{"compound": "Ag2 Ni1 Pd1", "space_group": "Pmmm", "system": "(100)-layered antiferromagnetic order", "method": "DFT (PBE)", "cell volume per atom [Å³/atom]": 15.4}
{"compound": "Ca1 Hg1 Mg2 O4", "space_group": "R3m", "system": "at a pressure of 20 GPa", "method": "PBE+D3(BJ)", "cell volume per atom [Å³/atom]": 10.4}